Calculated properties

| Formula | Space group | Functional | Result |
|---|---|---|---|
| FeBi₂₅O₃₉ | R3 | r2SCAN+U | calculated band-gap energy 2.69 eV |
| Al₂ScCON | R-3m | r2SCAN | K/μ 1.43; longitudinal elastic wave velocity (vl) 10.3 km/s; S-wave velocity VS 6.19 km/s; Debye velocity 6.85 km/s; θD 914 K; amorphous limit of the lattice thermal conductivity 2.5 W/(m·K) |
| Co₉GdSi₄ | I4/mcm | r2SCAN | volume per atom 12.1 Å3/atom |
| Cu₆GeWS₈ | P6₃mc | r2SCAN | electron effective mass m* 0.55 mₑ |